Calculated properties

crystal; symmetry; case; theory; remark; result
Zr2Ni; I4/mcm, no. 140; at 2 GPa; r²SCAN; -; density of states within about 0.2 eV of the Fermi level 0.898 states/eV per atom
TiCo2Bi; Fm-3m, no. 225; -; PBEsol; -; "density of states within about 0.2 eV of the Fermi level 1.317 states/eV per atom; mean Fermi velocity 1.608 10⁵ m/s"
CdIn2GeO6; P-6m2; on the lattice of CdIn2SiO6; PBE+D3(BJ); -; density of states within about 0.2 eV of the Fermi level 0.089 states/eV per atom
face-centered cubic tantalum; -; -; r²SCAN; -; "density of states within about 0.2 eV of the Fermi level 1.105 states/eV per atom; mean Fermi velocity 5.826 10⁵ m/s"
TiMoS3; P2_1/m, no. 11; (001) plane strained biaxially by -2.25%; GFN1-xTB (tight binding); doubtful: it relaxed to a cell whose proportions differ from the given one's by over 8%; "density of states within about 0.2 eV of the Fermi level 2.080 states/eV per atom; energy relative to the unstrained cell 4.572 meV/atom; mean in-plane stress, positive in tension -1.964 GPa"
NbCrGe; P-62m; +4.5% uniaxial strain along [0001]; TPSS; doubtful; density of states within about 0.2 eV of the Fermi level 0.622 states/eV per atom
SnBiSbSe4; R3m; +2% uniaxial strain along [0001], other dimensions held; WC; -; density of states within about 0.2 eV of the Fermi level 0.387 states/eV per atom
Ba2RuNbO6; P4/mmm; -; PBEsol; -; "density of states within about 0.2 eV of the Fermi level 0.315 states/eV per atom; largest spin moment on one atom 0.713 μB"